DFT (r2SCAN) gives Pt2Hf3C2(0001) surface in R-3m, rhombohedral a work function of 4.16 eV.
DFT (r2SCAN) predicts that GaMn5B2(102) surface in I4/mcm, tetragonal has a work function of 4.49 eV.
DFT (r2SCAN) gives Hf10C6As5(0001) surface in P63/mmc, hexagonal a work function of 5.15 eV.
Measurements on MoN (phase not stated) find a work function of 5.33 eV (capacitor top electrode material). DFT (r2SCAN) predicts that delta2-molybdenum mononitride(20-21) surface has a work function of 4.19 eV.
DFT (r2SCAN) gives Pt7IrMo(010) surface in Fmm2, orthorhombic a work function of 5.41 eV.
r²SCAN+rVV10 predicts that Sc6Cs2Te9(0001) surface in P-62m, hexagonal has a work function of 1.20 eV.
DFT (r2SCAN) gives Pd8MgSb2(100) surface in Immm, orthorhombic a work function of 4.59 eV.
DFT (r2SCAN) predicts that Sr5Ge2(510) surface in C2/c, monoclinic has a work function of 2.90 eV.